DFT results

the gas-phase reaction LuMe3 → LuMe2 + Me; PBE0-D3(BJ); Lu-C distance to the leaving ligand in the reactant 2.293 Å; total Wiberg-Mayer bond order to the leaving ligand 0.81; relaxed force constant of the bond that breaks 149 N/m; Bader charge on the leaving ligand in the reactant -0.65 e; electronic dissociation energy to unrelaxed fragments 317 kJ/mol